r2SCAN on r2SCAN+rVV10 geometries run on clean Co(0001) surface, surface Co atom (bonded to 9 Co, and to Cl and Ti of the adsorbate; 0.1 Å above the adsorbate-free surface's top heavy atom; one of 2 alike) beside the adsorbed product of the step TiCl3* → TiCl2* + Cl* (earlier: TiCl4 dissociates at its bond to Cl), coverage 1.19 per nm² (remark: the product may have lower forms) finished: ground-state partial charge on Co from Bader analysis = 0.08 e, QTAIM charge of Co in the presence of the core hole, including the hole's charge = -0.03 e, ground-state μ_spin(Co) = 1.82 μB, spin magnetic moment localised on the cobalt site with the core-level vacancy present = 0.50 μB